DFT results

* GeSi6C7 [I-4m2]: PBEsol softest optical mode frequency at q = 0 (negative if unstable) 148.2 1/cm
* ordered LuBr0.5Cl0.5I2 [Pm]: rVV10 (remark: doubtful) orientationally averaged effective hole mass (harmonic average) 0.568 m0
* CuGePS [R3m], shear strain of +2.25% between the [1-100] and [11-20] directions: HSE06 strain energy per atom 1.453 meV atom⁻¹, shear stress 1.088 GPa
* In2AlAs2Sb [Cm]: r2SCAN (remark: without LO-TO splitting) maximum zone-center phonon frequency (no LO-TO splitting) 341 1/cm
* NaLa2TaO6 [P21/c]: MACE-MPA-0+D3(BJ) (machine-learned potential) mean atomic volume 13.9 A^3/atom
* KInO2 [P63/mmc], +2% biaxial strain in the (11-20) plane, other dimensions held: MACE-MPA-0 (machine-learned potential) (remark: without LO-TO splitting) maximum zone-center phonon frequency (no LO-TO splitting) 469 1/cm
* HfPt5 [Cmmm]: HSE12s DOS near E_F (about ±0.2 eV) 0.539 states/eV per atom
* GaB4N4P [R3m]: HSE06 mean atomic volume 8.0 A^3/atom
* SrLa2HfO6 [R3]: r2SCAN elastic stiffness c13 68.03 GPa, elastic stiffness c33 118.8 GPa, elastic stiffness c44 48.64 GPa, polycrystalline Poisson's ratio ν (Hill average) 0.307, longitudinal sound velocity v_l (polycrystalline) 5.150 km/s, isotropic aggregate V_S 2.718 km/s
* SrGaAlTe4 [P4/nbm], constrained to the BaGaAlTe4 lattice: HSE06 theoretical minimum direct band gap 1.724 eV
* CsSnH [Ama2], +0.75% shear strain between [010] and [100]: PET-MAD-S 1.6 (machine-learned potential) strain energy per atom 0.057 meV atom⁻¹, shear stress 0.030 GPa
* Ni2In3 [P-3m1]: r2SCAN DOS near E_F (about ±0.2 eV) 0.313 states/eV per atom